DFT results

| Formula | Case | Functional | Remark | Result |
|---|---|---|---|---|
| bare TiN(100) surface | surface Ti atom (bonded to 5 N, and to F of the adsorbate; level with the adsorbate-free surface's top heavy atom; one of 4 alike) beside the adsorbed product of the step MoF6 → MoF5* + F*, coverage 0.86 × 10¹⁴ cm⁻² | r²SCAN ΔSCF on r²SCAN+rVV10 geometries | its lab check passed, but had no case like this; the program warned about the relaxation's electronic state; may be in another magnetic state; the product may have lower forms | initial-state part of the Ti 2p3/2 shift (relative to the substrate's own line) 0.43 eV |
| hydroxylated anatase TiO2(001), with 4.7 terminal OH per nm² | Ti atom (in Cl3Ti; bonded to 3 Cl, and to 2 O of the surface) of the adsorbed product of the step O-H* + TiCl4 → O-TiCl3* + HCl, coverage 0.78 per nm² | r²SCAN ΔSCF on r²SCAN+rVV10 geometries | not checked against measurements; the real surface's full reconstruction is left out; the product may have lower forms; less sure for a transition metal in a compound | initial-state part of the Ti 2p3/2 shift (relative to Ti bonded to 4 Cl in gaseous TiCl4) -0.34 eV |